Simulation summary

* MnFe<sub>3</sub> in C2/m: PET-OMat-S (machine-learned potential) (remark: without LO-TO splitting) highest zone-center phonon frequency 249 cm-1